trigonal TiNbCN (P3m1, No. 156), (11-20) facet, 8.9 Å thick film; vdW-DF-cx (remark: doubtful: it includes the strain energy of another functional's geometry); surface energy 2.98 J m⁻²
zinc blende InBi, (1 1 0) facet, 14.5 Å thick film; PW91 (remark: doubtful: it includes the strain energy of another functional's geometry); surface energy 0.29 J m⁻²
SnSiO4 (I41/amd), (110) surface, 7.0 Å film; PBEsol (remark: doubtful: it includes the strain energy of another functional's geometry); surface energy 1.18 J m⁻²
monoclinic GaAlO3 (C2/m, No. 12), (1 1 0) facet, 5.8 Å thick film; PBEsol; surface energy 1.24 J m⁻²
monoclinic La2CdSnO6 (P2_1/c, No. 14), (0 0 1) facet, 6.0 Å thick film; MACE-MPA-0+D3(BJ) (machine-learned potential); surface energy 1.12 J m⁻²
tetragonal TiNbO4 (I-4m2, No. 119), (1 0 0) facet, 5.9 Å thick film; MACE-MPA-0 (machine-learned potential); surface energy 0.77 J m⁻²
rhombohedral Ti2CN (R-3m, No. 166), (11-20) facet, 9.1 Å thick film; vdW-DF2 (remark: doubtful: it includes the strain energy of another functional's geometry); surface energy 2.92 J m⁻²
cubic HgTe (F-43m, No. 216), (1 1 0) facet, 4.6 Å thick film; PBEsol; surface energy 0.15 J m⁻²
orthorhombic Ga4AlSb5 (Imm2, No. 44), (1 0 0) facet, 8.7 Å thick film; PBEsol; surface energy 0.58 J m⁻²
rhombohedral InAlPSb (R3m, No. 160), (11-20) facet, 4.3 Å thick film; r²SCAN; surface energy 0.53 J m⁻²
baddeleyite-type HfO2, (0 1 0) facet, 7.8 Å thick film; MACE-MPA-0 (machine-learned potential) (remark: doubtful: the cell's symmetry or starting geometry may have kept it from a lower structure); surface energy 2.41 J m⁻²
tetragonal Sr2HfTiO6 (I4/m, No. 87), (1 0 0) facet, 8.4 Å thick film; PBEsol; surface energy 1.21 J m⁻²